Computed values

formula & symmetry & case & functional & result \\
\hline
Pd2BaAsSb & I4/mmm & - & SG4 & electronic DOS in a window of about ±0.2 eV centered on the Fermi energy 0.456 states/eV per atom \\
AlCuRu2 & P4/mmm & - & r2SCAN+SOC & electronic DOS in a window of about ±0.2 eV centered on the Fermi energy 0.756 states/eV per atom \\
Pd7Ti & P-6m2 & - & AM05 & electronic DOS in a window of about ±0.2 eV centered on the Fermi energy 1.162 states/eV per atom \\
Mn2PtNiN & P4/mmm & at 10 GPa & r²SCAN & electronic DOS in a window of about ±0.2 eV centered on the Fermi energy 0.376 states/eV per atom; spin polarization around the Fermi energy -36.93 %; Hill-averaged shear modulus GH 111.5 GPa; E_Hill 288.3 GPa; elastic tensor component C11 381.9 GPa; elastic tensor component C12 121.6 GPa \\
BiSn3Pd4Ba2 & P-4m2 & - & r²SCAN & electronic DOS in a window of about ±0.2 eV centered on the Fermi energy 0.559 states/eV per atom \\
InRuMg & Amm2 & - & PBEsol & electronic DOS in a window of about ±0.2 eV centered on the Fermi energy 0.439 states/eV per atom; Hill-averaged shear modulus GH 60.36 GPa; E_Hill 154.8 GPa; νH 0.282; longitudinal wave velocity of the polycrystalline aggregate 5.009 km s⁻¹; polycrystalline transverse sound velocity 2.760 km s⁻¹ \\
Ag3AuY2 & P4mm & - & vdW-DF-cx & electronic DOS in a window of about ±0.2 eV centered on the Fermi energy 0.392 states/eV per atom \\
Mn3HgS2Te2 & Cm & keeping the HgZn3S2Te2 lattice & r²SCAN & electronic DOS in a window of about ±0.2 eV centered on the Fermi energy 0.264 states/eV per atom; spin polarization around the Fermi energy -63.64 %; maximum spin magnetic moment on a single atom 4.426 Bohr magnetons \\